Calculated properties

α-cristobalite SiO2(101) surface with 2.4 OSi(CH3)3 and 2.4 OH groups per nm², surface Si atom (bonded to O and 3 C; 1.4 Å below the surface's top heavy atom; one of 4 alike) / r2SCAN+rVV10 (remark: one of several forms of this termination) / d(Si–O): 1.67 Å / d(Si–C): 1.86 Å
a-In-Ga-Zn-O (In:Ga:Zn = 10:1:1) containing an Cl_i defect, at a site where it rests at charge -1 as a chloride ion, with Cl bonded to In at 2.49 Å, In at 2.54 Å, Fermi level at the conduction band minimum, against ½Cl2 / HSE06 (relaxed in HSE06) (remark: a learned potential made the glass; not checked against measurements; one site in one model) / E_form, charge state -1: -0.69 eV
gaseous WSF, name: fluorosulfidotungsten / binary-encounter-Bethe (BEB) theory on Hartree-Fock orbitals with an ωB97M-V threshold (remark: not checked against measurements; Hartree-Fock's electronic state may differ from DFT's) / peak electron-impact TICS: 9.10 Å² / electron energy at the peak of the ionisation cross section: 72 eV
polar Pca2₁ Hf0.5Zr0.5O2 containing Be on 3.12% of cation sites together with compensating O-site vacancies on 1.56% of O sites, stress-free, one quasi-random Zr16Hf15BeO63 cell, uniform polarization reversal through the tetragonal structure / r2SCAN+rVV10 (remark: not checked against measurements) / polarization reversal barrier: 40.6 meV per formula unit / ΔE between final and initial polarization states, E_final − E_initial, with dopants kept on their original sites: 16.9 meV per formula unit / switched charge density along c divided by two (P_s): 47.0 μC cm⁻²
perovskite SrZrO3 with 6 Ba for Sr in 8 formula units, one quasi-random cell, stress-free, space group P21/m, pseudocubic axes a ≤ b ≤ c, single domain at 0 K and fixed strain / LDA (remark: not checked against measurements) / secant permittivity along b between ±1 MV/cm: 47.6 / change in polarization along b on applying 1 MV/cm: 4.13 μC cm⁻² / W_st (1 MV/cm, E ∥ b): 2.09 J/cm³
bixbyite indium oxide (Ia-3), Ga_In–O_i pair, charge +2, on the In site with 6 O at 2.13 to 2.23 Å, atom: Ga with 5 O at 1.89 to 2.01 Å, part of the defect / r²SCAN / QTAIM atomic charge of Ga in the ground state: 1.92 e
a 5-layer stack of GaSe in AbbA BccB AbbA BccB AbbA stacking, sites lettered from the bottom, anions in capitals / optB86b-vdW (remark: not checked against measurements) / E_VBM − E_vac (top side): -5.333 eV / E_CBM w.r.t. the vacuum above the top surface: -4.297 eV
isolated C⁰–Sb⁰ atom pair, lowest electronic state found, classical scattering by the repulsive part of the potential, by centre-of-mass energy / scalar-relativistic PBE0 (remark: not checked against measurements) / transport cross-section σ_tr at E = 100 eV: 2.87 Å² / transport cross-section σ_tr at E = 300 eV: 1.62 Å² / transport cross-section σ_tr at E = 1000 eV: 0.775 Å² / transport cross-section σ_tr at E = 3000 eV: 0.335 Å²